Computed values

- tungsten monocarbide (P-6m2), WC-type, [2-1-10] tension under a constant hydrostatic pressure of 4 GPa, other stress components relaxed, stress and strain relative to the hydrostatic state: r2SCAN distance between the W-C neighbours that the load stretches most (at 27.5% tensile strain) 2.390 Å, distance between the W-C neighbours that the load stretches most (at 30% tensile strain) 2.398 Å